When glassy 72.6HfO2–27.4La2O3 (mol%) is calculated with r2SCAN meta-GGA (remark: a learned potential made the glass), the DC dielectric constant is 23.586.

When amorphous Si66Al12P12Y10 oxide is calculated with r2SCAN+rVV10 (remark: a learned potential made the glass; this method failed its lab check; its conductivities tend to be low), the κ_AF at 600 K is 0.984 W m⁻¹ K⁻¹.

We ran HSE06 hybrid DFT on interstitial aluminum (Al(i)) in glassy Al50N50 (⟨…⟩ over sites) (remark: this method failed its lab check in oxides; a learned potential made the glass) and found that its (+3/+2) level relative to the valence band maximum is 2.19 eV, its (+3/+2) level's depth below the conduction band minimum is 1.33 eV, its (+2/+1) level relative to the valence band maximum is 1.93 eV and its (+2/+1) level's depth below the conduction band minimum is 1.59 eV.

When glassy 77TiO2–9.8Nb2O5–5.2Ga2O3–8ZrO2 (mol%) is calculated with r2SCAN with HSE06's shift (remark: a learned potential made the glass), the calculated Tauc gap is 4.039 eV and the n (λ = 633 nm) is 2.333.